With RPA+ on r2SCAN's orbitals, we obtain for K diffusing interstitially in Al2O3 (aluminum(III) oxide) (corundum, singly positive) (remark: this method missed its lab check) a (0 0 1) in-plane migration barrier of 2.73 eV.
With HSE06, we obtain for diffusion of C-site B via C vacancies in C (carbon) (diamond-cubic, doubly negative, unpaired electrons: 1) (remark: In earlier runs, with the minimum in another orientation, r2SCAN's value in the smaller cell differed from the larger cell's by 0.24 eV; this method missed its lab check) a migration energy for three-dimensional diffusion of 3.74 eV.
With r²SCAN, we obtain for Cr diffusing interstitially in HfO2 (hafnium(IV) oxide) (polar orthorhombic, net charge 0, unpaired electrons: 2) (remark: If the spin changes on the way, to 4 unpaired electrons, the barrier in r2SCAN could be as low as 1.75 eV; If the spin changes on the way, to 4 unpaired electrons, the barrier in HSE06 could be as low as 1.60 eV; this method missed its lab check) a migration energy barrier in the [0 0 1] direction of 2.30 eV.
With HSE06, we obtain for Pd diffusing interstitially in MgO (magnesium monoxide) (doubly positive) a migration barrier in all three dimensions of 1.24 eV.
With HSE06 on a learned potential's paths, we obtain for O vacancy migration in hexagonal InGaO3 in P63/mmc (ion charge: -2, path: the easiest) a migration energy ΔEm of 1.30 eV.
With RPA+ on HSE06's orbitals, we obtain for Cl migration by the interstitial mechanism in BeO (wurtzite, charge +1) (remark: this method missed its lab check) a (0 0 1) in-plane migration barrier of 2.06 eV.
With r²SCAN, we obtain for diffusion of N-site P via N vacancies in hexagonal TaN (tantalum(III) nitride) in P-6m2 (WC-type) an energy barrier for migration within the (0 0 1) plane of 5.12 eV and a highest solute-jump saddle-point energy Esp of 4.33 eV.
Calculations on H diffusing interstitially in WS2 (tungsten(IV) sulfide) (bulk 2H, singly negative) with CCSD(T) embedded in RPA+ (remark: r2SCAN's barrier changed by -0.10 eV from the smaller supercell to the larger, so it may not be converged in the cell's size; The program warned of gap_may_close; this method missed its lab check) yield a (0 0 1) in-plane migration barrier of 0.45 eV.
Calculations on Cr diffusing interstitially in BN (boron nitride) (zinc-blende, net charge 0) with RPA+ on HSE06's orbitals (remark: At the highest saddle the closed shell isn't the lowest electronic state; In earlier runs, with structures that HSE06 relaxed itself, its barrier was 4.14 eV, so r2SCAN's may not suit this or the later methods; this method missed its lab check) yield a migration energy for three-dimensional diffusion of 4.29 eV.
Calculations on Ni migration by the interstitial mechanism in ZnSe in F-43m (zinc-blende, charge 0) with HSE06 yield a migration barrier in all three dimensions of 0.50 eV.
With r²SCAN, we obtain for Cr diffusing interstitially in ZnTe (zinc telluride) (singly positive, unpaired electrons: 5) a migration barrier in all three dimensions of 0.31 eV.
With HSE06, we obtain for Cl diffusing interstitially in Si2N2O (disilicon dinitride oxide) (orthorhombic, singly positive) (remark: this method missed its lab check) a migration energy barrier in the [0 0 1] direction of 0.81 eV.